First-principles data

Calculations on uraninite (uranous oxide) with HSE06 (remark: in its own antiferromagnetic order) yield a net magnetic moment of 0.0 μB/atom.
With LDA, we obtain for Th7Rh3 (space group P63mc) a net magnetic moment of 0.0 μB/atom.